DFT results

[r²SCAN+rVV10//rev-vdW-DF2] the reaction Mo(Cp)* + H* → Mo* + CpH* on Mo(110) (remark: the same calculation in rev-vdW-DF2 missed its lab check; the saddle is only one stage's, and another may be higher; the barrier may be far too high, as the path may not begin at the reactant's lowest pose; DFT didn't follow the whole path): activation barrier from the separately adsorbed reactants = 0.93 eV